Calculated properties

BeZnSe2 in Cm, neutral Cu interstitial, 32-atom cell, from the pure elements
functional: DFT-PBEsol
ΔEf: 3.0 eV

ThAsS in P4/nmm, neutral C interstitial, 24-atom cell, from the pure elements
functional: PET-MAD-S 1.6 (machine-learned potential)
ΔEf: 3.4 eV

ordered NaAlS₀.₅Se₁.₅ in C2, #5, neutral selenium monovacancy (V_Se) (site 2 of 2), relative to the pure elements, supercell of 48 atoms
functional: DFT-PBEsol
ΔEf: 2.7 eV

LaYPd₄Al₂ in P6̄m2, #187, neutral native palladium interstitial (Pdᵢ), relative to the pure elements, supercell of 32 atoms
functional: vdW-DF3-opt1
remark: doubtful: it includes the strain energy of another functional's geometry
ΔEf: -0.7 eV

Sc₄SnC₂Se in P6̄m2, #187, neutral carbon monovacancy (V_C), relative to the pure elements, supercell of 32 atoms
functional: DFT-r2SCAN
ΔEf: 2.1 eV

Ti₂Pt₉Zn in P4/mmm, #123, neutral platinum monovacancy (V_Pt) (site 1 of 4), relative to the pure elements, supercell of 24 atoms
functional: AM05
remark: doubtful: it includes the strain energy of another functional's geometry
ΔEf: 2.0 eV

Sr₂Ir₄InSb₃ in P4̄m2, #115, neutral iridium monovacancy (V_Ir) (site 3 of 3), relative to the pure elements, supercell of 40 atoms
functional: DFT (LDA)
remark: doubtful: it includes the strain energy of another functional's geometry
ΔEf: 0.2 eV

ordered Sn₀.₅Ge₀.₅Se in Cm, #8, neutral tin monovacancy (V_Sn) (site 2 of 4), relative to the pure elements, supercell of 48 atoms
functional: BEEF-vdW
remark: doubtful: it includes the strain energy of another functional's geometry
ΔEf: 0.9 eV

Mg3Sc4Rh in P4/mmm, neutral Sc vacancy (12-fold site), 32-atom cell, from the pure elements
functional: MS0
remark: doubtful: it includes the strain energy of another functional's geometry
ΔEf: 1.4 eV

ordered Hf₀.₂₅Zr₀.₇₅S₁.₅Se₀.₅ in P1, #1, neutral lithium in an interstitial position (Liᵢ), relative to the pure elements, supercell of 24 atoms
functional: MACE-MPA-0+D3(BJ) (machine-learned potential)
ΔEf: -2.3 eV

BaCa₂LaNi in P4/mmm, #123, neutral calcium antisite on the lanthanum site (Ca_La), relative to the pure elements, supercell of 30 atoms
functional: DFT-HSE06
remark: doubtful: it includes the strain energy of another functional's geometry
ΔEf: 0.4 eV

Pd5SnSe in P4/mmm, neutral Pd vacancy (12-fold site), 28-atom cell, from the pure elements
functional: WC
remark: doubtful: it includes the strain energy of another functional's geometry
ΔEf: 1.2 eV

Y₆PdBi₂ in P31m, #157, neutral native bismuth interstitial (Biᵢ), relative to the pure elements, supercell of 27 atoms
functional: DFT-PBEsol
remark: doubtful: a label or description may not fit the structure that was computed
ΔEf: 0.0 eV

Sr₂Zn₃Al₄Si in P4̄m2, #115, neutral native silicon interstitial (Siᵢ), relative to the pure elements, supercell of 30 atoms
functional: r²SCAN-L
remark: doubtful: it includes the strain energy of another functional's geometry
ΔEf: 2.8 eV

Ba₂ZnAsSb in P2₁/m, #11, neutral barium monovacancy (V_Ba) (3-fold site), relative to the pure elements, supercell of 30 atoms
functional: TM
remark: doubtful: it includes the strain energy of another functional's geometry
ΔEf: 4.8 eV

Au₂Ag in I4₁/amd, #141, neutral native silver interstitial (Agᵢ), 24-atom simulation cell, Ag-rich chemical potentials
functional: optB88-vdW
remark: doubtful: it includes the strain energy of another functional's geometry
ΔEf: 4.7 eV

La₈Ge₅As in I4̄, #82, neutral arsenic antisite on the germanium site (As_Ge) (site 1 of 2), relative to the pure elements, supercell of 28 atoms
functional: DFT-HSE06
remark: doubtful: it includes the strain energy of another functional's geometry
ΔEf: -1.3 eV

CsSc₃Cu₂Te₆ in C2/m, #12, neutral tellurium monovacancy (V_Te) (next to 4 Sc), relative to the pure elements, supercell of 36 atoms
functional: r²SCAN+D3(BJ)-ATM
remark: doubtful
ΔEf: 3.7 eV

Sr₂Pt₃AuAs₄ in P4̄m2, #115, neutral strontium antisite on the gold site (Sr_Au), relative to the pure elements, supercell of 40 atoms
functional: DFT-PBEsol
ΔEf: -0.2 eV

Hf8Ga2C3N3 in P-3m1, neutral Hf vacancy (next to 3 N), 48-atom cell, from the pure elements
functional: SevenNet-l3i5 (machine-learned potential)
ΔEf: 2.4 eV

ordered Ta₁.₅Nb₀.₅TiC₃ in P3m1, #156, neutral titanium monovacancy (V_Ti) (site 1 of 2), relative to the pure elements, supercell of 48 atoms
functional: PET-OMAD-S (machine-learned potential)
ΔEf: 6.9 eV

Ag₂Cu in P3̄m1, #164, neutral silver antisite on the copper site (Ag_Cu) (12-fold site), 36-atom simulation cell, Cu-rich chemical potentials
functional: DFT-HSE06
remark: doubtful: it includes the strain energy of another functional's geometry
ΔEf: -0.1 eV

MoRh4Pt4 in I4/mmm, neutral Rh-on-Pt antisite, 27-atom cell, from the pure elements
functional: DFT-r2SCAN
ΔEf: 0.0 eV

TiMoSeTe₃ in P3m1, #156, neutral tellurium monovacancy (V_Te) (site 2 of 6), relative to the pure elements, supercell of 36 atoms
functional: r²SCAN+rVV10
remark: doubtful: the cell, or its vacuum, may be too small for this result
ΔEf: 0.3 eV

Ba₂Mg₁₇ in R3̄m, #166, neutral barium monovacancy (V_Ba), 38-atom simulation cell, Ba-rich chemical potentials
functional: vdW-DF-cx
remark: doubtful: it includes the strain energy of another functional's geometry
ΔEf: 3.2 eV

Rb₂Mn₃Se₄ in Ibam, #72, neutral manganese antisite on the rubidium site (Mn_Rb), relative to the pure elements, supercell of 36 atoms
functional: MACE-MPA-0 (machine-learned potential)
remark: not the ground state
ΔEf: 3.4 eV

ZnIn₂SnO₆ in R3, #146, neutral native indium interstitial (Inᵢ), relative to the pure elements, supercell of 40 atoms
functional: DFT-HSE06
remark: doubtful: it includes the strain energy of another functional's geometry
ΔEf: 5.6 eV

Y6As2SbBi3 in P-1, neutral Y vacancy (next to 3 As and 3 Bi), 36-atom cell, from the pure elements
functional: DFT-r2SCAN
ΔEf: 4.9 eV

ScPdAuAg in I4̄m2, #119, neutral palladium monovacancy (V_Pd), relative to the pure elements, supercell of 32 atoms
functional: DFT-r2SCAN
ΔEf: 1.8 eV

Pb2Sn2SSe3 in R-3m, neutral S-on-Se antisite (next to 3 Pb and 3 Sn), 32-atom cell, from the pure elements
functional: DFT-HSE06
remark: doubtful: it includes the strain energy of another functional's geometry
ΔEf: 0.1 eV

TiSn₄S₅Se₅, neutral sulfur antisite on the selenium site (S_Se) (site 5 of 5) in a sheet, relative to the pure elements, supercell of 30 atoms
functional: r²SCAN+D3(BJ)-ATM
ΔEf: -0.3 eV

ordered In₀.₅Ga₀.₅As₀.₃₇₅Sb₀.₆₂₅ in Pmm2, #25, neutral arsenic monovacancy (V_As) (site 2 of 3), relative to the pure elements, supercell of 32 atoms
functional: r²SCAN+D3(BJ)
ΔEf: 2.9 eV